[DFT (LDA)] PtSi, film with its surfaces parallel to the (010) planes, ca. 7 Å thick, outermost platinum exchanged for cobalt (remark: doubtful): WF = 4.79 eV
[MACE-MPA-0+D3(BJ) (machine-learned potential)] Sn3Se2S4 in No. 2: isotropic shear modulus μ (Hill approximation) = 23.96 GPa, Hill-averaged Young's modulus = 59.36 GPa, isotropic Poisson ratio (VRH) = 0.239
[DFT-r2SCAN] Co2Ni2GeSi3 in Pm (remark: doubtful: it includes the strain energy of another functional's geometry): E_f = -0.39 eV atom⁻¹
[DFT-PBE] Al5PAs4 in No. 160: E_f = -0.51 eV atom⁻¹